First-principles data

r2SCAN run on A15 Ti3Hg (Pm-3n), neutral Ti vacancy, 32-atom cell finished: DOS near EF (about ±0.4 eV) = 1.123 states/eV per atom
PBE run on rhombohedral Ru2CoNiAl4 (R-3m), neutral Ni antisite on the Co site, 32-atom cell (remark: doubtful) finished: DOS near EF (about ±0.4 eV) = 0.236 states/eV per atom